With LDA, we obtain for NaAl2S3I (Cm) an electron effective mass of 0.35 m_e. With r2SCAN+D3(BJ), we obtain for TiTaS2Se2 (C2/m) a density of 6.036 g/cm³, a mean distance to the nearest neighbour of 2.480 Å, a lattice constant a of 13.39 Å, a lattice constant b of 3.443 Å, a lattice constant c of 5.971 Å and a β of the conventional cell of 115.7 °.